First-principles data

Within r2SCAN, 4H-carborundum is found to have an ionisation energy of a hydrogen-like donor of 53.6 meV, an aB* of a hydrogen-like donor of 13.4 angstrom and a static dielectric constant for point-charge screening of 10.0.
Within r2SCAN+D4, Bi2Pt3Te4 in P-3m1 is found to have a total magnetic moment per atom of 0.00 Bohr magnetons per atom.
The (011) face of LaB2C in Pbam was studied in r2SCAN, where its vacuum work function equals 2.41 eV.
Cs8Ta5V3N16 in P-43m was studied in r2SCAN, where its total magnetic moment per atom equals 0.00 Bohr magnetons per atom.